DFT results

r2SCAN+rVV10 predicts that the reaction O-H* + SiH2Cl2 → O-SiH2Cl* + HCl (first ligand exchange) on m-ZrO$_2$(-111) surface hydroxylated with 4.5 bridge-bonded OH per nm² (A = 1.33 nm² per surface cell) (remark: the saddle covers only part of the step) has a TS distance between the H and Cl atoms that become bonded of 2.09 angstrom, a TS distance between the Si and O atoms that become bonded of 1.69 angstrom, a TS bond length of the O–H bond that is cleaved of 0.99 angstrom, a TS bond length of the Si–Cl bond that is cleaved of 2.74 angstrom and a lower bound on the imaginary frequency of the transition state of 101 cm⁻¹.

DD-PBE0 on HSE06 geometries predicts that the O vacancy neighboring substitutional La on the Al site (V$_{O}$–La$_{Al}$) in α-Al$_2$O$_3$ [R-3c] (charge +1, spin 1/2, about C1 symmetry, nucleus: Al with 5 O at 1.78 to 2.00 Å, 2.94 Å from the atom with the most spin) has a Voronoi spin population of the atom of 0.159 electrons.